First-principles data

orthorhombic ordered Cs0.5Rb0.5Na2As0.25P0.75 [Fmm2, orthorhombic] by M06-SX (remark: doubtful: it includes the strain energy of another functional's geometry) → energy of mixing from CsRbNa4As2 and CsRbNa4P2 in the Pmm2 structure 0.126 meV/atom